DFT results

cesium bismuth telluride (C2/m, no. 12), +2% equibiaxial strain in (100) by HSEsol => theoretical smallest direct gap 0.809 eV, hole mass (harmonic mean over directions) 0.270 m_e; vs observed: unstrained CsBi4Te6 (C2/m): band gap 0.1 eV (approximate value)
CdTiN2 (I-42d) by DFT-HSE06 => theoretical smallest direct gap 3.694 eV, hole mass (harmonic mean over directions) 0.908 m_e
Cs2Hg2Te3 (C2/m, no. 12), shear strain of +3% between the [100] and [010] directions by HSE03 => theoretical smallest direct gap 0.806 eV
CFC-13 (Cmc21, no. 36), at 4 GPa by PBEsol+D3(BJ) => theoretical smallest direct gap 6.374 eV
K2Li2HfS4 (C2/m, no. 12) by r2SCAN+rVV10+SOC => theoretical smallest direct gap 1.849 eV
Ac2SeH4 (R-3m, no. 166), keeping the Ac2SH4 lattice by DSH => theoretical smallest direct gap 3.935 eV
ordered Sc0.25Al0.75N (R3m, no. 160), -2.25% equibiaxial strain in (11-20) by DD-r2SCANH => theoretical smallest direct gap 5.051 eV
CaMgGe (P-62m, no. 189) by PBE0 (remark: doubtful: the run may have ended in a false, metastable or unconverged electronic or spin state) => theoretical smallest direct gap 0.256 eV, median energy of the optical transitions 2.559 eV
C38H40Cl6N6O2S2 (P-1, no. 2), at 1 GPa by HSE06+D3(BJ) => theoretical smallest direct gap 1.007 eV, hole mass (harmonic mean over directions) 0.851 m_e
C10H12P2O4 (P-1), at 1 GPa by HSE06+D3 => theoretical smallest direct gap 4.722 eV, hole mass (harmonic mean over directions) 1.966 m_e
Bi2InS4I (C2/m), +3% biaxial strain in the (001) plane, other dimensions held by DFT-HSE06 => theoretical smallest direct gap 1.867 eV
C10H8N2S2 (P21/c, no. 14), at 3 GPa by HISS => theoretical smallest direct gap 3.962 eV, hole mass (harmonic mean over directions) 0.970 m_e
LiHg2GaSe4 (I-4, no. 82) by DFT-HSE06 => theoretical smallest direct gap 1.488 eV, hole mass (harmonic mean over directions) 0.327 m_e
NaCdI3 (R-3, no. 148), -2% equibiaxial strain in (0001) by RS-DDH => theoretical smallest direct gap 3.885 eV
CaBi2SnO6 (P-6m2, no. 187) by Hartree-Fock => theoretical smallest direct gap 9.023 eV
In5AlAs2P4 (P1, no. 1), +0.5% equibiaxial strain in (010) by DFT-HSE06 => theoretical smallest direct gap 1.451 eV, hole mass (harmonic mean over directions) 0.234 m_e, energy relative to the unstrained cell 0.460 meV/atom, mean in-plane stress, positive in tension 0.576 GPa